Simulation summary

WN (P63/mmc); r²SCAN; net moment 0.00 μB/atom
Pb2ReO4 (Pbam); r²SCAN; net moment 0.00 μB/atom
Al6Ge (Cmcm); r²SCAN; net moment 0.00 μB/atom
LiYTeS (P3m1); r2SCAN+rVV10; net moment 0.00 μB/atom
In13P11S3 (P3); r2SCAN+rVV10; net moment 0.00 μB/atom
SrInRuO5 (Pna21); r²SCAN; net moment 0.00 μB/atom
Ca5GeP2 (C2/c); r2SCAN+rVV10; net moment 0.00 μB/atom
LaAl2PBr6 (Ccce); r2SCAN+rVV10; net moment 0.00 μB/atom
Fe5CoGa2 (Pn-3m); r²SCAN; net moment 1.78 μB/atom
TiMoAl2 (Immm); r²SCAN; net moment 0.00 μB/atom
CsTiF3 (P-6m2); r²SCAN; net moment 0.00 μB/atom
Mg3InN3 (P2/m); r²SCAN; net moment 0.00 μB/atom
Bi4As2Se3 (P-3m1); rev-vdW-DF2; net moment 0.00 μB/atom
Hg2MnF6 (C2/c); r2SCAN+U+rVV10; net moment 0.00 μB/atom
GaP3N6 (Pna21); r2SCAN+rVV10; net moment 0.00 μB/atom
SrMn2Ge (Pna21); r²SCAN; net moment 0.06 μB/atom
HfAs2 (Pnma); r2SCAN+rVV10; net moment 0.00 μB/atom
Ti4Te5 (C2/m); r2SCAN+rVV10 (remark: the magnetic order is undecided); net moment 0.22 μB/atom
ZnCr2ZrSe6 (P2/m); r2SCAN+rVV10 (remark: the magnetic order is undecided); net moment 0.60 μB/atom
CuMgO2 (C2); r²SCAN; net moment 0.00 μB/atom
ZnSi2Bi2 (P21/c); r2SCAN+rVV10; net moment 0.00 μB/atom
HgNiSe2 (P1); r2SCAN+rVV10; net moment 0.00 μB/atom
GdGaO2 (Pmmn); r²SCAN; net moment 0.00 μB/atom
Ta2MoN (P21/c); r²SCAN; net moment 0.00 μB/atom
Cu5Si3 (C2/m); r²SCAN; net moment 0.00 μB/atom
Ca2Ga(CN2)2N (P21); r²SCAN; net moment 0.00 μB/atom
CrTa3N6 (P-1); r²SCAN; net moment 0.00 μB/atom
Cu2CrO5 (C2/c); r²SCAN; net moment 0.00 μB/atom
MnFeGe2 (Pmm2); r²SCAN (remark: the magnetic order is undecided); net moment 0.00 μB/atom
Al2GeSb2 (I41md); r2SCAN+rVV10; net moment 0.00 μB/atom
ordered Ga0.5Al0.5I2 (I41/a); HSE; net moment 0.00 μB/atom
CoPd5Si3 (Amm2); GGA-PBEsol (remark: the magnetic order is undecided); net moment 0.09 μB/atom